DFT results

crystal; space group; method; result
rhombohedral Bi3AlSe6; #160; HSE06+D3(BJ); E_f -0.51 eV per atom
Zr6Se3S; Amm2; r2SCAN+rVV10; formation energy referenced to the I4/mmm phases of Zr3Se2 and Zr3S2 9.152 meV per atom
K2Na2SeTe; P4mm; HSE06; calculated band-gap energy 2.75 eV
trigonal Li3ScAs2; #164; HSE06; E_f -1.06 eV per atom